DFT results

compound	symmetry	case	theory	remark	result
monoclinic ordered SiAs0.5P0.5	Cm	sheet, 1-layer-thick film	PBE+D4	doubtful: it includes the strain energy of another functional's geometry	formation energy from the elements -0.02 eV per atom
BN	P-6m2	-	LDA	-	C44 8.24 GPa
C11b MoGe2	-	(101) face, slab thickness = 15.5 Å	PBE	-	surface energy 1.51 J/m²
rhombohedral IrRu	R-3m	(11-20) face, slab thickness = 5.4 Å	PBEsol	-	mean distance to the closest neighbouring atom 2.536 Å; distance between the top and bottom atomic planes of the slab 3.683 Å; min. internuclear distance 2.528 Å